Computed values

| Crystal | Symmetry | Method | Remark | Bulk/shear modulus ratio | Longitudinal speed of sound [km s⁻¹] | Sound velocity vT (shear mode) [km s⁻¹] | Average sound speed v_avg [km s⁻¹] | TD [K] | κL,min [W m-1 K-1] |
|---|---|---|---|---|---|---|---|---|---|
| tetragonal HfZrPd4Zn2 | P4/mmm | r²SCAN | metallic, and in good metals electrons carry most of the heat | 5.66 | 4.32 | 1.63 | 1.85 | 218 | 0.66 |
| orthorhombic ferric tellurite (Fe2(TeO3)3) | Pnma | r2SCAN+U | - | 1.32 | 4.18 | 2.56 | 2.83 | 347 | 0.88 |
| hexagonal Y3Cu11Si4 | P6_3/mmc | r²SCAN | metallic, and in good metals electrons carry most of the heat | 2.16 | 5.46 | 2.92 | 3.26 | 399 | 1.1 |
| Heusler Ru2TiSn | - | r²SCAN | - | 1.83 | 6.23 | 3.50 | 3.90 | 468 | 1.2 |
| tetragonal Mg5ZnSn | P4/mmm | r²SCAN | metallic, and in good metals electrons carry most of the heat | 1.93 | 4.86 | 2.69 | 3.00 | 320 | 0.73 |
| monoclinic PdTeS | C2/m | r²SCAN | metallic, and in good metals electrons carry most of the heat | 2.03 | 3.51 | 1.91 | 2.13 | 225 | 0.51 |
| Pd6CuAl2 | Fmmm | r²SCAN | metallic, and in good metals electrons carry most of the heat | 2.88 | 5.05 | 2.46 | 2.76 | 341 | 0.95 |
| trigonal CaTi(PO4)2 | P-3m1 | r²SCAN | - | 1.86 | 7.32 | 4.10 | 4.56 | 589 | 1.6 |